According to hybrid DFT (HSE06), Ta4CN3(11-20) surface (P-6m2) (7.4 Å thick film) has a vacuum work function of 4.59 eV.

At the DFT-LDA level, Pd2Au2Al(110) surface (I4/mmm) (8.2 Å thick film) shows a vacuum work function of 5.05 eV.

According to HISS, MnFe3PtNi3(010) surface (Imm2) (9.0 Å thick film) has a vacuum work function of 4.13 eV.

At the vdW-DF3-opt1 level, the (10-10) surface of Zr2VCo3 (P63/mmc) (13.0 Å film) shows a vacuum work function of 3.83 eV.

At the DFT-LDA level, CsGaP(100) surface (Immm) (5.8 Å thick film) (remark: doubtful: the run may have ended in a false, metastable or unconverged electronic or spin state) shows a vacuum work function of 3.24 eV.

At the r2SCAN+SOC level, CaTaN2(10-10) surface (R-3m) (9.1 Å thick film) shows a vacuum work function of 3.72 eV.

At the r2SCAN+D3(BJ) level, a free-standing 2D crystal of TaSn3SSe7 (Pm) (2-layer-thick film) shows a vacuum work function of 5.37 eV.

According to DFT-LDA, the (11-20) surface of V4AlC2P (P-6m2) (5.9 Å film) has a vacuum work function of 4.45 eV.

At the DFT (r2SCAN) level, Ti5Co3Al2(110) surface (P4/mmm) (4.0 Å thick film) (remark: doubtful) shows a vacuum work function of 4.13 eV.

According to DFT (r2SCAN), NiAu4Zn3(110) surface (P4/mmm) (4.4 Å thick film) has a vacuum work function of 4.70 eV.

At the DFT (PBEsol) level, SrPdZnSn2(100) surface (P4/nmm) (4.5 Å thick film) shows a vacuum work function of 3.90 eV.

According to HISS, MoCo3Si5(11-20) surface (P3m1) (5.7 Å thick film) has a vacuum work function of 4.87 eV.

According to DFT (r2SCAN), the (0001) surface of NbIr3 (P63/mmc) (8.9 Å film) has a vacuum work function of 5.37 eV.

According to PBEsol+U+SOC, a slab model of the (10-10) surface of PrCd2 (approx. thickness 9 Å, Li instead of the outermost Cd) has a vacuum work function of 3.49 eV.

At the DFT (r2SCAN) level, TaW2Mo(010) surface (Imm2) (6.7 Å thick film) shows a vacuum work function of 4.80 eV.

At the MS0 level, Y3MnAl3Ge2(10-10) surface (P-62m) (11.9 Å thick film) (remark: not the ground state) shows a vacuum work function of 2.93 eV.